{"formula": "ZB gallium arsenide", "case": "O substituting for As, charge 0, spin 1/2, about C3v symmetry, nucleus: As with 4 Ga at 2.45 to 2.51 Å, 4.57 Å from the atom with the most spin, mean of 6 alike", "xc": "DD-PBE0 on HSE06 geometries", "remark": "this charge is never the stable one; the isotropic part lacks core polarization", "isotropic ⁷⁵As hyperfine coupling a [MHz]": 4.82, "axial ⁷⁵As hyperfine coupling b (A∥ = a + 2b) [MHz]": 2.32}